LaTh3Zn2 in Fmm2 was studied in r²SCAN, where its average nearest-neighbor distance around La (CN = 15) equals 3.620 Å.